Ge-substituted rutile TiO₂ (1 Ge_Ti per 8-f.u. cell), (110) film clamped to the lattice of RuO2, space group Cm, the ideal rutile cell's axes a ≤ b, single domain at 0 K and fixed strain / r2SCAN+rVV10 with PBEsol's Born charges and ε∞ (remark: this method missed its lab check; a very soft mode makes the permittivity uncertain normal to the film; for one orientation of the dopants; the cell is polar, so this may be a frozen ferroelectric's response; undoped rutile TiO2 comes out much too soft) / Tr(ε_static)/3: 251 / static dielectric constant εs normal to the film plane: 206 / static relative permittivity along the a axis: 220 / static permittivity εb: 220 / c-axis static dielectric constant: 313
polar Pca2₁ HfO₂ with cation-site La and anion-site F fractions of 6.25% and 3.12% respectively, stress-free, one quasi-random Hf30La2O62F2 cell / LDA / one third of the trace of the static dielectric tensor at fixed strain: 21.8 / static dielectric constant along the long a axis at fixed strain: 19.2 / strain-clamped static dielectric constant εbb: 23.8 / static dielectric tensor component ε33 at fixed strain, with 3 along the polar axis c: 22.3
monoclinic (P21/c) HfO₂ with Gd on 12.5% and Ge on 6.25% of cation sites and compensating vacancies on 3.12% of O sites, stress-free, one quasi-random Hf26Gd4Ge2O62 cell / r2SCAN+rVV10 (remark: a more distorted form of the stress-free monoclinic phase is lower) / one third of the trace of the static dielectric tensor at fixed strain: 17.3 / lowest principal clamped static permittivity ε^S: 15.1 / median principal value of the static relative permittivity tensor, constant strain: 17.6 / highest principal component of the static clamped-strain permittivity: 19.3
P21/c Hf₀.₅Zr₀.₅O₂ with 3.12% of the cations replaced by Ca, charge-balanced by O vacancies at 1.56% site concentration, clamped to the polar phase's (001) plane at -2% biaxial strain, in its own lowest orientation, one quasi-random Zr16Hf15CaO63 cell / r2SCAN+rVV10 (remark: not checked against measurements) / one third of the trace of the static dielectric tensor at fixed strain: 17.5 / static εzz at fixed strain, z along the film normal, the long axis along z and the twofold axis normal to z: 15.1 / ⟨ε∞⟩: 4.71 / lowest principal clamped static permittivity ε^S: 14.8 / median principal value of the static relative permittivity tensor, constant strain: 18.4 / highest principal component of the static clamped-strain permittivity: 19.2
P42/nmc tetragonal ZrO₂:(Nb,N), Nb on 6.25% of cation sites, N on 3.12% of anion sites, stress-free, one quasi-random Zr30Nb2O62N2 cell / r²SCAN (remark: the same calculation in r2SCAN+rVV10 missed its lab check) / one third of the trace of the static dielectric tensor at fixed strain: 53.7 / lowest principal clamped static permittivity ε^S: 18.7 / median principal value of the static relative permittivity tensor, constant strain: 66.8 / highest principal component of the static clamped-strain permittivity: 75.5
perovskite SrHfO₃ with 4 Sr replaced by Ca in a supercell of 8 formula units, one quasi-random cell, stress-free, space group Pm, pseudocubic axes a ≤ b ≤ c, single domain at 0 K and fixed strain / GGA-PBEsol (remark: the same calculation in r2SCAN+rVV10 missed its lab check; the perovskite cell's tilts and polarity may come from its cation order; the cell is polar, so this may be a frozen ferroelectric's response) / Tr(ε_static)/3: 30.9 / static relative permittivity along the a axis: 37.0 / static permittivity εb: 29.8 / c-axis static dielectric constant: 25.9
HfO₂ (polar orthorhombic, No. 29) doped with Mg and Ta on 6.25% and 12.5% of the cation sites respectively, stress-free, one quasi-random Hf26Ta4Mg2O64 cell / r2SCAN+rVV10 / one third of the trace of the static dielectric tensor at fixed strain: 22.1 / static dielectric constant along the long a axis at fixed strain: 19.6 / strain-clamped static dielectric constant εbb: 24.0 / static dielectric tensor component ε33 at fixed strain, with 3 along the polar axis c: 22.7
polar orthorhombic (Pca21) ZrO2 with La on 6.25% of the cation sites, Ga on 6.25% of the cation sites and compensating vacancies on 3.12% of the O sites, stress-free, one quasi-random Zr28La2Ga2O62 cell / r2SCAN+rVV10 (remark: the polar phase is strongly distorted; linear only in small fields) / one third of the trace of the static dielectric tensor at fixed strain: 38.0 / static dielectric constant along the long a axis at fixed strain: 21.4 / strain-clamped static dielectric constant εbb: 30.0 / static dielectric tensor component ε33 at fixed strain, with 3 along the polar axis c: 62.7
tetragonal (P42/nmc) HfO2 with Nd on 18.8% of the cation sites and compensating vacancies on 4.69% of the O sites, stress-free, one quasi-random Hf26Nd6O61 cell / HSE (remark: the same calculation in r2SCAN+rVV10 missed its lab check; the tetragonal cell is distorted, and is tetragonal only on average; nearer to cubic than to tetragonal) / one third of the trace of the static dielectric tensor at fixed strain: 27.6 / lowest principal clamped static permittivity ε^S: 24.7 / median principal value of the static relative permittivity tensor, constant strain: 26.7 / highest principal component of the static clamped-strain permittivity: 31.2
tetragonal HfO₂ (P42/nmc) whose cation sites are 12.5% Al and 6.25% Ti and whose O sites are 3.12% vacant for charge compensation, stress-free, one quasi-random Hf26Al4Ti2O62 cell / GGA-PBEsol (remark: the same calculation in r2SCAN+rVV10 missed its lab check; the tetragonal cell is distorted, and is tetragonal only on average) / one third of the trace of the static dielectric tensor at fixed strain: 28.2 / lowest principal clamped static permittivity ε^S: 20.0 / median principal value of the static relative permittivity tensor, constant strain: 30.5 / highest principal component of the static clamped-strain permittivity: 34.2
tetragonal (P42/nmc) ZrO2 with Ge on 18.8% of the cation sites, stress-free, one quasi-random Zr26Ge6O64 cell / r2SCAN+rVV10 (remark: this method missed its lab check) / one third of the trace of the static dielectric tensor at fixed strain: 30.8 / lowest principal clamped static permittivity ε^S: 18.9 / median principal value of the static relative permittivity tensor, constant strain: 35.8 / highest principal component of the static clamped-strain permittivity: 37.9
Sc-substituted polar orthorhombic ZrO₂ with Sc on 6.25% of cation sites and 1.56% of the O sites vacant to compensate it, (111) film at +3% biaxial strain, one quasi-random Zr30Sc2O63 cell / r²SCAN (remark: not checked against measurements; the polar phase is strongly distorted) / one third of the trace of the static dielectric tensor at fixed strain: 38.5 / low-frequency dielectric constant along the growth direction at constant strain: 41.0 / ⟨ε∞⟩: 4.94 / static dielectric constant along the long a axis at fixed strain: 21.7 / strain-clamped static dielectric constant εbb: 37.8 / static dielectric tensor component ε33 at fixed strain, with 3 along the polar axis c: 56.0